DFT results

Q: What does HSE12s+SOC give for Ga3AlN3Sb (space group Cm) (at the lattice parameters of In3AlN3Sb)?
A: The calculated electronic band gap is 0.31 eV.

Q: What does HSE06 give for NbCu2 (space group Immm)?
A: The calculated electronic band gap is 0.00 eV.

Task: estimate the LDA result for VIrRh intermetallic (space group P63/mmc).
Answer: calculated electronic band gap 0.00 eV

Task: estimate the LDA result for GaSbSe (space group Pm).
Answer: calculated electronic band gap 0.79 eV

Task: estimate the HSE06 result for the calcium scandium zirconium oxide CaSc2ZrO6 (space group R3) (applied [11-20]–[0001] shear of +2.4%).
Answer: calculated electronic band gap 6.10 eV

Q: What does evGW@r2SCAN give for Sb2SSeTe (space group P21/m) (under biaxial strain of +2% in the (010) plane)?
A: The calculated electronic band gap is 0.59 eV.

Q: What does HSE06 give for the lithium yttrium telluride LiYTe2 (space group I41/amd)?
A: The calculated electronic band gap is 1.59 eV.

Task: estimate the revTPSS result for ordered Sc0.25Ga0.25Al0.5N (space group Cmmm).
Answer: calculated electronic band gap 2.16 eV

Q: What does HSE06 give for MgCd3Te4 (space group Pmm2) (+1.2% shear strain between [001] and [010])?
A: The calculated electronic band gap is 1.89 eV.

Q: What does TM give for Y2Rh intermetallic (space group Fm-3m)?
A: The calculated electronic band gap is 0.00 eV.

Q: What does r²SCAN give for ordered Ca2Sb0.5As0.5 (space group P4/mmm)?
A: The calculated electronic band gap is 0.00 eV.

Task: estimate the B3LYP result for InPO4 (space group F-43m).
Answer: calculated electronic band gap 5.23 eV
In experiments on InPO4 (orthorhombic, Cmcm), the band gap is 4.5 eV.

Task: estimate the LDA result for GaAlNAs (space group R3m) (+1.2% shear strain between [0001] and [11-20]).
Answer: calculated electronic band gap 0.00 eV

Q: What does DD-RSH-CAM give for aluminum orthotantalate (AlTaO4) (space group P2/c)?
A: The calculated electronic band gap is 6.55 eV.

Q: What does HSEsol give for InAu2Sb (space group R-3m) (+1.6% uniaxial strain along [1-100])?
A: The calculated electronic band gap is 0.00 eV.

Q: What does r2SCAN+rVV10 give for D019 Fe3Sn (space group P63/mmc)?
A: The calculated electronic band gap is 0.00 eV.

Task: estimate the DSH result for strontium zinc oxysulfide (SrZnOS) (space group P63mc) (at the lattice parameters of BaZnOS).
Answer: calculated electronic band gap 4.07 eV

Task: estimate the HSE06 result for VMo3Cu4Al4 (space group I4mm) (at 4 GPa).
Answer: calculated electronic band gap 0.00 eV

Q: What does r²SCAN give for lutetium dititanate (Lu2Ti2O7) (space group C2/m) (-1.5% [001] uniaxial strain)?
A: The calculated electronic band gap is 4.17 eV.

Q: What does HSE06 give for SnCd6S3Te4 (space group Cm) (at the lattice parameters of SnGe6S3Te4)?
A: The calculated electronic band gap is 0.00 eV.

Q: What does HISS+SOC give for Ca2PtAuP2 (space group P-6m2)?
A: The calculated electronic band gap is 0.00 eV.

Task: estimate the mBJ result for ferroelectric orthorhombic hafnium(IV) oxide.
Answer: calculated electronic band gap 6.10 eV
As measured, HfO2 (monoclinic, P21/c) has a band gap of 5.8 eV.

Q: What does r²SCAN give for Ga2Al5P4Sb3 (space group R3m) (ε_biax = +4.5% in the (11-20) plane, all other strains zero)?
A: The calculated electronic band gap is 0.00 eV.

Task: estimate the SOGGA11-X result for AgGa3P2Se2 (space group P-4m2).
Answer: calculated electronic band gap 3.48 eV

Q: What does HSE06 give for stannite-type Cu2HgSnSe4 (+1.5% [110] uniaxial strain)?
A: The calculated electronic band gap is 0.28 eV.
When unstrained Cu2HgSnSe4 (tetragonal, I-42m) is measured, the band gap is 0.17 eV.

Task: estimate the PBEsol result for Mn3Pd intermetallic (space group Pm-3m).
Answer: calculated electronic band gap 0.00 eV

Q: What does HSE06 give for the magnesium tin sulfide Mg2SnS3 (space group P-3m1)?
A: The calculated electronic band gap is 1.51 eV.

Q: What does r2SCAN+D4 give for AuMg3Zn2 intermetallic (space group Amm2)?
A: The calculated electronic band gap is 0.00 eV.

Q: What does HSE06 give for Ga4GeAs2Se (space group I-42m) (at the lattice parameters of Ga4GeSb2Se)?
A: The calculated electronic band gap is 0.27 eV.

Task: estimate the r²SCAN result for Nb4GaSiN2 (space group P-6m2).
Answer: calculated electronic band gap 0.00 eV

Q: What does PBEsol+DMFT give for the vanadium cobalt silicide VCoSi (space group F-43m) (under biaxial strain of +0.8% in the (001) plane)?
A: The calculated electronic band gap is 0.48 eV.

Task: estimate the HSE06 result for the barium gold arsenide Ba2AuAs (space group Fm-3m).
Answer: calculated electronic band gap 0.94 eV